{"compound": "WTi2Se6", "space_group": "P-31m", "method": "PBEsol+SOC", "total magnetic moment per atom [μB per atom]": 0.17}
{"compound": "Co5CuP", "space_group": "P4/mmm", "method": "r2SCAN meta-GGA", "total magnetic moment per atom [μB per atom]": 1.07}
{"compound": "CsRbMnCl4Br2", "space_group": "I-4m2", "method": "PBEsol+U", "total magnetic moment per atom [μB per atom]": 0.33}
{"compound": "MnGeO2", "space_group": "Cmc21", "system": "-2% biaxial strain in the (010) plane", "method": "r2SCAN+rVV10", "total magnetic moment per atom [μB per atom]": 0.00}
{"compound": "Zr3Cr2C2N3", "space_group": "I4mm", "method": "r2SCAN meta-GGA", "total magnetic moment per atom [μB per atom]": 0.57}
{"compound": "MnMoAs2", "space_group": "Pmn21", "system": "spins up-down-up-down", "method": "HSE06 hybrid DFT", "total magnetic moment per atom [μB per atom]": 0.00}
{"compound": "CoPtPdNi5", "space_group": "P4/mmm", "system": "-0.5% uniaxial strain along [110]", "method": "r2SCAN meta-GGA", "total magnetic moment per atom [μB per atom]": 0.77}
{"compound": "Cu6Fe2SnS8", "space_group": "P-4m2", "system": "-1.5% biaxial strain in the (001) plane", "method": "GGA-PBEsol", "remark": "not the ground state", "total magnetic moment per atom [μB per atom]": 0.30}
{"compound": "TlVS2O8", "space_group": "C2/m", "method": "r2SCAN meta-GGA", "total magnetic moment per atom [μB per atom]": 0.17}
{"compound": "InCrO2", "space_group": "C2/m", "method": "HSE06 hybrid DFT", "total magnetic moment per atom [μB per atom]": 0.00}
{"compound": "NaAu3MnTe4", "space_group": "P-43m", "system": "on the lattice of NaAu3TiTe4", "method": "r2SCAN meta-GGA", "total magnetic moment per atom [μB per atom]": 0.37}
{"compound": "Sr2FeZnO6", "space_group": "Fm-3m", "system": "at 6 GPa", "method": "DFT-LDA", "total magnetic moment per atom [μB per atom]": 0.40}
{"compound": "MnWC2", "space_group": "P63/mmc", "system": "on the lattice of MnWN2", "method": "HSE06 hybrid DFT", "total magnetic moment per atom [μB per atom]": 0.75}
{"compound": "Au2Ni2TeO6", "space_group": "C2/m", "method": "HSE12s", "remark": "not the ground state", "total magnetic moment per atom [μB per atom]": 0.36}
{"compound": "Co2NiAl", "space_group": "Fm-3m", "system": "-1.6% uniaxial strain along [111]", "method": "SCAN", "total magnetic moment per atom [μB per atom]": 0.75}
{"compound": "CrNbN2", "space_group": "Cm", "method": "HSE06 hybrid DFT", "total magnetic moment per atom [μB per atom]": 0.00}